Calculated properties

| compound | space group | case | observed | functional | remark | total magnetic moment per atom [μB per atom] |
|---|---|---|---|---|---|---|
| rock-salt NiO | - | spins alternating (111) planes | - | HSEsol | - | 0.0 |
| hexagonal TiCo<sub>7</sub> | P-6m2 | +1.5% biaxial strain in the (0001) plane, other dimensions held | - | v2-sregTM | doubtful | 1.1 |
| rhombohedral Hf<sub>2</sub>MnOs<sub>3</sub> | R-3m | - | - | mBEEF | - | 0.4 |
| MnRuP | P-62m | - | - | HSE12s | not the ground state | 1.4 |
| austenite (Fe) | - | -1.5% uniaxial strain along [110], other dimensions held | Fe (fcc, Fm-3m): saturation moment per atom 2.5 μB (film, metastable fcc, epitaxial, high-spin, lattice constant 3.65 A) | MS-B86bl | - | 2.7 |
| tetragonal VCr<sub>2</sub>CoRh<sub>4</sub> | I4/mmm | at 3 GPa | - | SOGGA11 | - | 0.1 |
| rhombohedral Co<sub>3</sub>Pt<sub>2</sub>Fe<sub>3</sub> | R-3m | - | - | v2-sregTM | - | 1.9 |
| MoGaOF2 | P4/mmm | - | - | r2SCAN meta-GGA | doubtful | 0.2 |
| Cr2Rh3 | I4/mmm | - | - | TM | - | 0.9 |
| rhombohedral Ni<sub>4</sub>CoCu<sub>3</sub>O<sub>8</sub> | R-3m | - | - | BEEF-vdW | doubtful | 0.1 |
| tetragonal Mn<sub>2</sub>FeGaN | P4/mmm | - | - | HSE06 hybrid DFT | - | 2.0 |
| tetragonal TiTe<sub>3</sub> | P4/mmm | -1% biaxial strain in the (110) plane | - | SCAN+rVV10 | - | 0.5 |